Calculated properties

At the r2SCAN ΔSCF on r2SCAN+rVV10 geometries level, a Cl atom (bonded to Al, and to Zr of the surface; one of 2 alike) of intact adsorbed AlCl3 on bare monoclinic-phase ZrO2 (-111) substrate (0.75 nm⁻² coverage) (remark: its lab check passed, but had no case like this; at best metastable, as a reacted form is lower) shows an E_B(Cl 2p3/2) (adsorbate-free surface E_vac = 0, calibrated to one experimental line) of 204.35 eV.